{"compound": "amorphous SiO2 film surface with an areal OH density of 4.1/nm²", "system": "MoO2Cl2 adsorbed on a full inhibitor layer of pivalic acid (bound by tBuCOOH + OH* → C5H9O2* + H2O; 2.8 per nm²), less one molecule per cell,, 1.45 nm² cell", "method": "transition-state theory on ωB97M-V//r²SCAN+rVV10", "remark": "not checked against measurements; one patch of a glass that a learned potential made; the slab has a lower form; with estimated vibrations", "log10(k_des/s⁻¹) for molecular desorption at 250 °C": 11.4, "log10(k_des/s⁻¹) for molecular desorption at 400 °C": 12.9}